Calculated properties

A Hf atom (in C8H25HfN4; bonded to 4 N, and to O of the surface) of reacted Hf(NMe2)4 (turned into C8H25HfN4 (with H from the slab, on O)) on hydroxylated w-ZnO(10-10), 3.0 OH_t + 3.0 OH_b + 3.0 H2O per nm² (at a coverage of 0.75/nm²) was studied in r2SCAN+rVV10 (remark: other products may be lower), where its shortest bond length Hf-N equals 2.03 Å, its longest bond length Hf-N equals 2.41 Å, its bond length Hf-O (to the surface) equals 2.03 Å and its height above the adsorbate-free surface's top heavy atom equals 2.0 Å.